According to LDA, tetragonal dinickel silicide (space group #129) (remark: doubtful: it includes the strain energy of another functional's geometry) has a ΔE<sub>f</sub> of -0.55 eV/atom. As measured, Ni2Si (anti-PbCl2 type, low-temperature form, Pnma) has a formation enthalpy of -132 kJ/mol (298 K).